DFT results

We ran r2SCAN on N diffusion along the coincidence interface of Mo(110) with N-terminated wurtzite AlN(000-1) (coincidence-site match of 6:5 surface cells, θ = 19.5°, AlN strain 1.4%, -0.6%) (remark: this method missed its lab check; an idealized interface) and found that its relative energy of substitutional N, referenced to the most stable N state there is 0.21 eV and its interstitial N energy relative to the most stable N site there is 0.00 eV.
We ran r2SCAN on nitrogen diffusion along the Σ5 (210)[001] symmetric tilt grain boundary in fcc gold (remark: this method missed its lab check) and found that its relative energy of substitutional N, referenced to the most stable N state there is 0.08 eV and its interstitial N energy relative to the most stable N site there is 0.00 eV.
When N diffusion along the coincidence interface of Ru(0001) with O-terminated α-quartz SiO2(0001) (matched at 13:4 surface cells, rotated by 13.9°, SiO2 strained by -0.9% and -0.9%) is calculated with RPBE (remark: the same calculation in r2SCAN missed its lab check; an idealized interface), the relative energy of substitutional N, referenced to the most stable N state there is 1.10 eV.
When volume diffusion of nitrogen in copper is calculated with RPBE (remark: the same calculation in r2SCAN missed its lab check), the relative energy of substitutional N, referenced to the most stable N state there is 0.69 eV and the interstitial N energy relative to the most stable N site there is 0.00 eV.